{"formula": "cubic Ba3MgSe4", "sg": "#221", "xc": "PBEsol", "formation energy [eV/atom]": -1.69}
{"formula": "cubic Nb3Mo5", "sg": "#229", "xc": "PBEsol+DMFT", "calculated band gap [eV]": 0.00}